| Crystal | Symmetry | System | Method | Remark | Result |
|---|---|---|---|---|---|
| hydroxylated α-Al₂O₃(0001) slab carrying 15.3 bridging OH groups per square nanometer of surface | - | surface O atom (bonded to 2 Al, and to Zr of the adsorbate; accepting an H bond from O; level with the adsorbate-free surface's top heavy atom) beside the adsorbed product of the step O-H* + Zr(NMe2)4 → O-Zr(NMe2)3* + HNMe2, coverage 0.73 per nm² | r²SCAN on r²SCAN+rVV10 geometries | the product may have lower forms | O Bader charge (ground state) -1.52 e; Bader charge of O with the core hole (hole charge included) -0.89 e |
| InGaZnO4 | P2/m | Ag on Ga's site, Ga and Zn ordered in rows, charge 0 | r2SCAN | - | 2-atom average of the O net atomic charge (Bader) at 2.0 Å from the defect center -1.12 e; 3-atom average of the O net atomic charge (Bader) at 2.2 Å from the defect center -1.19 e; net atomic charge from Bader analysis for one Ga atom 3.1 Å from the center of the defect 1.93 e; 2-atom average of the Zn net atomic charge (Bader) at 3.1 Å from the defect center 1.34 e; 2-atom average of the Ga net atomic charge (Bader) at 3.4 Å from the defect center 1.92 e; 4-atom average of the Zn net atomic charge (Bader) at 3.4 Å from the defect center 1.33 e |
| quartz (silicon dioxide) | #154 | complex formed by P at the Si position and the O self-interstitial, charge -1 | r2SCAN | - | net atomic charge from Bader analysis for one O atom 2.9 Å from the center of the defect -1.60 e; net atomic charge from Bader analysis for one O atom 3.0 Å from the center of the defect -1.61 e; net atomic charge from Bader analysis for one O atom 3.2 Å from the center of the defect -1.61 e; net atomic charge from Bader analysis for one O atom 3.3 Å from the center of the defect -1.62 e; net atomic charge from Bader analysis for one Si atom 3.5 Å from the center of the defect 3.23 e; 2-atom average of the Si net atomic charge (Bader) at 3.6 Å from the defect center 3.23 e |
| hydroxylated monoclinic HfO₂(1̄11) surface (2.3 terminal OH/nm², 2.3 bridging OH/nm²) | - | surface O atom (bonded to H and Hf, and to Si of the adsorbate; 0.1 Å above the adsorbate-free surface's top heavy atom) beside intact adsorbed SiF4, coverage 0.76 per nm² | r²SCAN on r²SCAN+rVV10 geometries | - | O Bader charge (ground state) -1.38 e; Bader charge of O with the core hole (hole charge included) -0.85 e |
| baddeleyite (zirconium dioxide) | - | complex formed by N at the O position and H in an interstitial position, charge +2, on the O site with 3 Zr at 2.05 to 2.16 Å | r2SCAN | - | net atomic charge from Bader analysis for one O atom 4.2 Å from the center of the defect -1.35 e; net atomic charge from Bader analysis for one O atom 4.8 Å from the center of the defect -1.34 e; net atomic charge from Bader analysis for one O atom 4.9 Å from the center of the defect -1.34 e |
| tetragonal STO | - | vacant O site, charge +2, on the O site with 2 Ti at 1.96 Å and 4 Sr at 2.76 Å | r2SCAN | - | net atomic charge from Bader analysis for one O atom 5.5 Å from the center of the defect -1.28 e |